With RPBE//r²SCAN+rVV10, we obtain for the reaction Hf* + 4 F* + 2 C2H6(g) → Hf vacancy + HfF2(C2H5)2(g) + 2 HF(g) at a top Hf atom (originally bonded to 6 F; already out on the surface, 6.3 Å from its lattice site) on fluorinated m-HfO2(-111) with 18.3 F/nm² (in a rebuilt form of the surface, 1.31 nm² cell) (remark: r2SCAN+rVV10 missed its lab check on which materials etch; the surface has many rebuilt forms, and lower ones may exist; the surface is metastable, as it has a lower form) an overall reaction energy per atom removed of 5.73 eV.
With DFT-PBEsol, we obtain for boundary diffusion of Ti in hcp Ru along the (11-23)[1-100] symmetric tilt boundary (remark: the same calculation in r2SCAN missed its lab check) an energy of the substitutional Ti above the most stable state of Ti there of 0.00 eV, an energy of the pair of substitutional Ti and a vacancy on Ru sites above the most stable state of Ti there of 1.63 eV and an energy of the Ti interstitial or interstitialcy above the most stable state of Ti there of 1.87 eV.
Calculations on Zn on Al's site near the interface of amorphous Al2O3 on amorphous In3GaZn2O8 (5.2 Å into the amorphous Al2O3 from interface 1, at a site bonded to 5 O) with hybrid DFT (HSE06) (remark: one site in one model; the glass itself may hold the carrier; this method missed its lab check) yield a transition level above valence band of amorphous In3GaZn2O8 (0/-1) of 0.76 eV, a transition level below conduction band of amorphous In3GaZn2O8 (0/-1) of 1.50 eV, a transition level above valence band of amorphous Al2O3 (0/-1) of 0.85 eV and a transition level below conduction band of amorphous Al2O3 (0/-1) of 4.59 eV.
Calculations on Al(N(CH3)2)3 adsorbed on Al-terminated D023-ZrAl3(110) with RPBE//rev-vdW-DF2 (remark: the same calculation in rev-vdW-DF2 missed its lab check on binding energies) yield a harmonic free energy of adsorption at 10 Pa (200 °C) of 0.41 eV, a harmonic free energy of adsorption at 10 Pa (300 °C) of 0.72 eV and a harmonic free energy of adsorption at 10 Pa (400 °C) of 1.03 eV.
With r²SCAN+rVV10, we obtain for the reaction Hf(OCH3)3* + F* + CH3OH(g) → Hf(OCH3)4* + HF(g) at a top Hf atom (originally bonded to 6 F) on non-crystalline HfF4 (1.39 nm² cell) (remark: not checked against measurements; a state may be metastable; one site of one small amorphous model) a reaction energy of the ligand's uptake of 0.50 eV.
With DFT (r2SCAN), we obtain for the 13 O atoms (those within 4 Å of the defect) at an O vacancy (charge 0; the missing O was bonded to 1 Ga and 3 Zn; nearest metals Zn at 1.6 Å, Zn at 1.6 Å, Zn at 1.9 Å, Ga at 2.2 Å and Ga at 3.2 Å) in amorphous gallium-zinc oxide (1:1 Ga:Zn) (remark: not checked against measurements; a learned potential made the glass) a mean initial-state O 1s binding-energy shift (relative to the same atoms without the defect) of 0.01 eV.
With hybrid DFT (HSE06), we obtain for In on Ge's site next to S on Ge's site in diamond-cubic Ge [Fd-3m] (at the measured lattice, charge 0, spin 1/2, about C3v symmetry, nucleus: Ge with 4 Ge at 2.45 to 2.46 Å, 9.8 Å from the atom with the most spin, mean of 3 alike) (remark: the cell is far too small for this state; sensitive to the k-mesh) a net spin on the atom (in its Voronoi cell) of 0.003 electrons and a net s spin on the atom (in its PAW sphere) of 0.002 electrons.
Calculations on a Ga atom (neighbours O at 1.83, 1.90 and 1.91 Å; nearest metal Ga at 3.12 Å; 1.72 Å from the defect) with the most spin in its sphere at an O vacancy holding one H (charge 0; as H on metal; the missing O was bonded to 3 Ga; nearest metals Ga at 1.7 Å, Ga at 1.9 Å, Ga at 2.3 Å, Zn at 3.4 Å and Zn at 3.7 Å) in amorphous Ga-Zn oxide (Ga:Zn = 1:2) with DFT (r2SCAN) (remark: a learned potential made the glass; it may ionize in a larger cell; this form is never the stable one in HSE06) yield a net s spin on the atom (in its PAW sphere) of 0.153 electrons, a net p spin on the atom (in its PAW sphere) of 0.100 electrons and a net d spin on the atom (in its PAW sphere) of 0.002 electrons.
Calculations on a bilayer of GaSe-type Ga2SeTe (Se-Ga-Ga-Te from the bottom) on ZrSe2 in AbC BaaB stacking (sites lettered from the bottom, anions in capitals, strained to a common lattice) with HSE06 on r²SCAN+rVV10 geometries (remark: not checked against measurements) yield a valence band maximum relative to the vacuum above (at Γ) of -5.322 eV, a share of the valence band maximum on layer 1 from the bottom of 0.00 %, a share of the valence band maximum on layer 2 from the bottom of 100 %, a conduction band minimum relative to the vacuum above (at M) of -4.665 eV, a share of the conduction band minimum on layer 1 from the bottom of 99 % and a share of the conduction band minimum on layer 2 from the bottom of 1 %.
With transition-state theory on rev-vdW-DF2//r²SCAN+rVV10, we obtain for the etch step (*NH)(*O)Si(OH)2 + H2O(g) → (*O)Si(OH)3 + *NH2 (H2O breaking the Si-N back bond, with a neighbouring group of the surface as the proton's relay; once the site has reacted with 1 H2O) on amorphous Si2N2O with 1.7 NH2, 3.4 OH and 3.4 NH per nm² (at the Si that starts bonded to O at 1.62, O at 1.63, O at 1.66 and N at 1.71 Å, whose 1.71 Å bond breaks, 1.18 nm² cell) (remark: r2SCAN+rVV10 missed its lab check on barriers; its edge-sharing tetrahedra may be unusually reactive; one patch of a glass that a learned potential made; one site of one small amorphous model; the surface is metastable, as it has a lower form) a log10 of the rate of crossing the barrier in s⁻¹ (from the gas at 1 Torr, per free site, 250 °C) of -12.4, a log10 of the rate of crossing the barrier in s⁻¹ (from the gas at 1 Torr, per free site, 600 °C) of -6.6, a log10 of the rate constant of crossing the barrier in s⁻¹ (from the adsorbed state, 25 °C) of -23.9, a log10 of the rate constant of crossing the barrier in s⁻¹ (from the adsorbed state, 250 °C) of -8.5 and a log10 of the rate constant of crossing the barrier in s⁻¹ (from the adsorbed state, 600 °C) of -0.3.
With LAK on r²SCAN geometries, we obtain for an O atom (neighbours Ga at 1.78 Å (which has 4 O), Ga at 1.79 Å (4 O); 3.28 Å from the defect) at an O vacancy holding one H (charge -1; as H on metal; the missing O was bonded to 2 Ga and 1 Zn; nearest metals Ga at 1.6 Å, Zn at 2.0 Å, Ga at 2.9 Å, Zn at 3.0 Å and Zn at 3.3 Å) in amorphous Ga-Zn oxide (Ga:Zn = 1:5) (remark: such values missed their lab check; a learned potential made the glass; metals trap two of the electrons, and in HSE06 such forms are almost never as stable as charge +1) a quadrupole coupling C_Q of ¹⁷O of -5.06 MHz and a field-gradient asymmetry η of 0.77.
Calculations on an O atom (bonded to 3 Ga; 3.33 Å from the defect) at an O vacancy (charge +2; the missing O was bonded to 2 Ga and 2 Zn; nearest metals Ga at 2.1 Å, Zn at 2.2 Å, Ga at 2.4 Å, Ga at 3.5 Å and Zn at 3.5 Å) in amorphous gallium-zinc oxide (2:1 Ga:Zn) with DFT (r2SCAN) (remark: such values missed their lab check; a learned potential made the glass; includes a lasting rearrangement of the glass) yield a quadrupole coupling C_Q of ¹⁷O of 5.85 MHz and a field-gradient asymmetry η of 0.54.
Calculations on the protonolysis channel of the gas-phase MoF5 + (CH3)3CNH2 reaction leading to Mo((CH3)3CNH)F4 + HF with ωB97X-D3(BJ) yield a reaction entropy at 298 K and 1 bar of -43.6 J/(mol K) and a zero-point contribution to the reaction enthalpy of -5.6 kJ/mol.
Calculations on the oxidation of the Si–Si bond in the silicon cluster model Si(SiH3)F2-SiH3 by HO2⁻ in aqueous solution (4 further explicit waters, etchant at 1 mol/L, multistep oxidation) with r²SCAN-D4/SMD//B3LYP-D4 (remark: this method missed its lab check) yield a Gibbs energy of the reactant complex relative to the separated reactants (25 °C) of 18.4 kJ/mol, a Gibbs energy of the intermediate relative to the separated reactants (adduct, 25 °C) of -46.4 kJ/mol, a Gibbs energy of the second transition state relative to the separated reactants (Si-O forms, Si-Si breaks, O-O breaks and H transfer, 25 °C) of -48.3 kJ/mol and a Gibbs energy of the product complex relative to the separated reactants (25 °C) of -579.6 kJ/mol.
With r²SCAN-D4//ωB97X-D3(BJ), we obtain for the gas-phase dissociative electron attachment e⁻ + Mg(OH)(hfac) → Mg(OH)⁻ + hfac (hfac: hexafluoroacetylacetonato) (remark: not checked against measurements) a thermochemical threshold energy at 0 K of 4.26 eV.
Calculations on an N dangling bond (backed by two Si and one Ga) with added H near the interface of Si3N4 on the polar faces of GaN (1.4 Å into the amorphous Si3N4 from interface 1, the Ga face, (0001), of GaN against Si3N4) with hybrid DFT (HSE06) (remark: one site in one model; a lower structure may be missing; not checked against measurements) yield a binding energy (positive if bound) relative to a free H atom (Fermi level at mid-gap of GaN) of 3.80 eV and a binding energy (positive if bound) relative to a free H atom (Fermi level at the CBM of GaN) of 2.20 eV.
With PBE0-D3(BJ)/SMD//B3LYP-D4, we obtain for Si-O bond breaking by H3PO4(aq) plus H3O⁺(aq) in SiO2 modeled as a SiF3-OSi(OH)3 cluster (3 further explicit waters, etchant at 1 mol/L, its parts already together, associative path) (remark: this method missed its lab check; in ωB97M-V/SMD it lies below a neighboring minimum, so is no barrier from that side) a Gibbs energy of the first transition state relative to the separated reactants (Si-O forms and H transfer, 25 °C) of 30.1 kJ/mol.
Calculations on interstitial Ca (Ca_i) diffusion in zinc-blende gallium phosphide (path: the lowest for long-range travel, charge +2) with DFT (r2SCAN) (remark: not checked against measurements) yield a migration barrier at a hydrostatic volume change of -1.5% of 1.619 eV, a migration barrier at a hydrostatic volume change of +1.5% of 1.517 eV, a migration barrier at -2% biaxial strain in the (001) plane in the most favourable orientation of 1.632 eV, a migration barrier at +2% biaxial strain in the (001) plane in the most favourable orientation of 1.478 eV, a migration barrier at -1% strain under uniaxial stress along [110] in the most favourable orientation of 1.529 eV and a migration barrier at +1% strain under uniaxial stress along [110] in the most favourable orientation of 1.493 eV.
With hybrid DFT (HSE06), we obtain for Cd-site Ru in zinc-blende cadmium telluride [F-43m, No. 216] (net spin 1 μB at charge +1 and 2 μB at charge 0, in a metastable form at charge 0) (remark: such energies were too low in their lab check) a vertical emission energy if radiative (electron capture at charge +1) of 0.65 eV, a vertical photoionization energy (electron release from charge 0) of 1.22 eV, a vertical emission energy if radiative (hole capture at charge 0) of 0.29 eV and a vertical photoionization energy (hole release from charge +1) of 0.86 eV.
With RPBE, we obtain for a single Mg adatom on bare CoSi2(111), ending in a Si-Co-Si trilayer (remark: the same calculation in r2SCAN+rVV10 missed its lab check on metal adatoms) an adsorption energy from the free atom (negative if bound) of -2.324 eV.
Calculations on Hf on Al's site next to a vacancy of Al in zinc-blende AlAs [F-43m] (in the lowest form on its migration path) with DFT (r2SCAN) (remark: not checked against measurements) yield a relaxation volume (charge -2, Fermi level at the valence band top) of -7.5 Å³ and a relaxation volume (charge -2, Fermi level at the conduction band bottom) of -1.2 Å³.
Calculations on the gas-phase oxidative addition Ru(cymene) + CH3OH → RuH(cymene)(CH3O) (cymene: p-cymene) with transition-state theory with Eckart tunneling on PW6B95-D3(BJ)//ωB97X-D3(BJ) (ωB97X-V for some structures) (remark: the same calculation in ωB97M-V missed its lab check on rates; needs a change of spin, so may be far slower; another path, which needs no crossing of spins, may set the rate; may be far slower at low pressure) yield a log10 of the rate constant in cm³ molecule⁻¹ s⁻¹ (100 °C, singlet path, high-pressure limit) of -15.3, a log10 of the rate constant in cm³ molecule⁻¹ s⁻¹ (200 °C, singlet path, high-pressure limit) of -15.4, a log10 of the rate constant in cm³ molecule⁻¹ s⁻¹ (300 °C, singlet path, high-pressure limit) of -15.5 and a log10 of the rate constant in cm³ molecule⁻¹ s⁻¹ (400 °C, singlet path, high-pressure limit) of -15.5.
Calculations on a GaSe-type Ga2SeTe bilayer in AbbA BaaB stacking with the layers facing each other through their Te planes, each layer Te-Ga-Ga-Se from the interface outward (sites lettered from the bottom, anions in capitals) with optB86b-vdW (remark: not checked against measurements; sensitive to the choice of valence shells) yield an interlayer spacing between the facing atomic planes of 3.466 Å.
Calculations on iPr-dad adsorbed on Ni/Si-terminated NiSi(010) (axes b < a < c) (iPr-dad: 1,4-diisopropyl-1,4-diazabutadiene) with rev-vdW-DF2 yield a shortest bond from adsorbate N to surface Si of 1.84 Å, a shortest bond from adsorbate N to surface Ni of 2.16 Å, a shortest bond from adsorbate C to surface Si of 1.97 Å, a longest C-C bond length within the adsorbate of 1.53 Å and a longest C-N bond length within the adsorbate of 1.51 Å.